{"formula": "MnCaF6", "sg": "No. 148", "case": "[0001] axis strained uniaxially by -3%", "xc": "optB86b-vdW+U", "magnetic moment [μB/atom]": 0.38}
{"formula": "VS2", "sg": "No. 166", "case": "(0001)-plane biaxial strain: +0.8%", "xc": "r2SCAN+rVV10", "magnetic moment [μB/atom]": 0.29}